Computed values

(021)-oriented Ba₂YInTe₅ surface (Cmc2₁) / DFT-r2SCAN (remark: perhaps lowered by a distortion) / surface energy 0.41 J/m2
(152)-oriented Zn₅Te₄S surface (Imm2) / r2SCAN+rVV10 / surface energy 0.45 J/m2
(011)-oriented BaAl₂Se₂S₂ surface (Cccm) / r2SCAN+rVV10 / surface energy 0.37 J/m2
(0001)-oriented Bi₃Se₂S surface (P3̄m1) / r2SCAN+rVV10 / surface energy 0.15 J/m2